PBEsol predicts that a (110) slab of triclinic Al4 Li9 [P-1] (4.3 Å film) has a density of states within about 0.2 eV of the Fermi level of 0.442 states/eV per atom. PBE gives a (110) slab of orthorhombic Mo1 Si4 W1 [Cmme] (3.9 Å film) a density of states within about 0.2 eV of the Fermi level of 0.620 states/eV per atom. PBEsol gives a (001) slab of C49 TiSi2 [Cmcm] (7.1 Å film) a density of states within about 0.2 eV of the Fermi level of 0.453 states/eV per atom. PBEsol predicts that a (100) slab of tetragonal Ni1 Pt1 Si1 [I-4m2] (9.7 Å film) has a density of states within about 0.2 eV of the Fermi level of 0.427 states/eV per atom. PBE predicts that B1 HfC has a density of states within about 0.2 eV of the Fermi level of 0.140 states/eV per atom. r2SCAN predicts that the (111) surface of Ru [Fm-3m] (4.4 Å film) has a density of states within about 0.2 eV of the Fermi level of 1.351 states/eV per atom. PBEsol predicts that the (001) surface of orthorhombic NiGe [Pnma] (11.5 Å film) has a density of states within about 0.2 eV of the Fermi level of 0.456 states/eV per atom. PW91 gives the (001) surface of In [Fm-3m] (7.2 Å film) (remark: doubtful) a density of states within about 0.2 eV of the Fermi level of 0.391 states/eV per atom. r2SCAN gives a (101) slab of tetragonal As2 Cs1 Fe2 [I4/mmm] (7.2 Å film) a density of states within about 0.2 eV of the Fermi level of 0.577 states/eV per atom, a spin polarisation near the Fermi level of -38.83 % and a largest spin moment on one atom of 2.554 μB. PBE predicts that a (001) slab of tetragonal As2 Co1 Li2 Mn1 [P-4m2] (18.7 Å film) (remark: doubtful) has a density of states within about 0.2 eV of the Fermi level of 0.564 states/eV per atom, a spin polarisation near the Fermi level of -16.68 % and a largest spin moment on one atom of 2.297 μB. PBE predicts that a (100) slab of tetragonal As2 Ba1 Co1 Mn1 [I-4m2] (8.0 Å film) (remark: doubtful) has a density of states within about 0.2 eV of the Fermi level of 0.523 states/eV per atom, a spin polarisation near the Fermi level of 0.85 % and a largest spin moment on one atom of 3.407 μB. PBE predicts that the (111) surface of Ru3Sb [Pm-3m] (9.0 Å film) has a density of states within about 0.2 eV of the Fermi level of 1.617 states/eV per atom.